Simulation summary

| Compound | Symmetry | System | Method | Remark | Result |
|---|---|---|---|---|---|
| amorphous InGaZnO₄ | - | O atom (neighbours Ga at 1.86 Å (which has 4 O), Ga at 1.88 Å (4 O), Zn at 1.98 Å (4 O); 2.56 Å from the defect) at interstitial H (charge -1; as H on metal; nearest metals Ga at 1.6 Å, Ga at 2.1 Å, Zn at 3.3 Å, In at 3.3 Å and Ga at 3.3 Å) | LAK on r2SCAN geometries | such values missed their lab check; a learned potential made the glass; usually not the lowest form at this charge; the sign means little, as η is near 1 | quadrupole coupling C_Q of ¹⁷O 4.87 MHz; field-gradient asymmetry η 0.91 |
| amorphous Al₂O₃ film with W(110) top and bottom electrodes and 6.2 × 10¹⁴ cm⁻² of extra oxygen | - | Al atom (bonded to 3 O at 1.76 to 1.79 Å and 1 W at 2.81 Å; 3.3 Å from the defect's centre; 2.6 Å into the amorphous Al2O3 from the electrode's outer plane) at Cl on O's site (1.8 Å into the amorphous Al2O3 from the electrode's outer plane) in a stack | LAK ΔSCF on r2SCAN geometries | atoms' shifts narrowly missed their lab check; one small model of the interface; the stack has a lower, rebuilt form; includes a wider rearrangement of the stack; atoms move off their sites; the oxide's binding energies are probably too high | core-level Al 2p binding energy (from the Fermi level, calibrated to one measured line) 73.48 eV |
| interstitial O near the a-SiO₂/a-InGaZnO₄ interface | - | 3.0 Å into the amorphous InGaZnO4 from interface 2, bonded to 1 In + 1 O at charge +1, bonded to 3 In at charge -2, Fermi level at the VBM of amorphous InGaZnO4, against O2 molecules | r²SCAN | one site in one model; includes a wider rearrangement of the stack; not checked against measurements | formation energy (charge +1) -0.17 eV; formation energy (charge 0) 0.31 eV |
| surface reaction Rh(CH₂CHCH₂)₂(CH₂CHCH)_ads → Rh(CH₂CHCH₂)₂_ads + CH₂CHCH_ads over Rh(111) | - | - | r2SCAN+rVV10//rev-vdW-DF2 | the same calculation in rev-vdW-DF2 missed its lab check; the saddle has no imaginary mode on a rigid slab; the slab's lower magnetic state isn't used | activation barrier from the adsorbed reactant 0.15 eV |
| Si(100)-(2×1), with one OH and one H on each dimer, and every OH on the same side of the row | - | O atom (in Cl2MoO2; bonded to Mo) of reacted MoO2Cl2 (inserted into a surface Si-Si bond), coverage 0.85 per nm² | r2SCAN+rVV10 | other products may be lower | bond length O-Mo 1.66 Å; height above the adsorbate-free surface's top heavy atom 1.5 Å |
| monoclinic ZrO₂, space group P21/c, doped with magnesium (3.12% of cation sites) and containing 1.56% compensating oxygen vacancies | - | clamped to the polar phase's (001) plane at -3% biaxial strain, in its own lowest orientation, one quasi-random Zr31MgO63 cell | r²SCAN | not checked against measurements | energy relative to the polar Pca21 film -38.2 meV per formula unit |
| B19 IrMo | - | - | LAK | not checked against measurements | product ρλ of resistivity and mean free path (constant mean free path, along a) 6.47 ×10⁻¹⁶ Ω m²; product ρλ of resistivity and mean free path (constant mean free path, along b) 6.25 ×10⁻¹⁶ Ω m²; product ρλ of resistivity and mean free path (constant mean free path, along c) 8.45 ×10⁻¹⁶ Ω m²; product ρλ of resistivity and mean free path (constant mean free path, averaged over directions) 6.93 ×10⁻¹⁶ Ω m² |
| Ti₂P | P6̄2m, no. 189 | r2SCAN structure | HSE06 + Boltzmann transport with a constant mean free path | the same calculation in r2SCAN missed its lab check | apparent carrier density from the size of the mean Hall coefficient at 295 K 1.24 ×10²² cm⁻³; Hall mobility at 295 K per nm of mean free path 2.26 cm²/(V s) |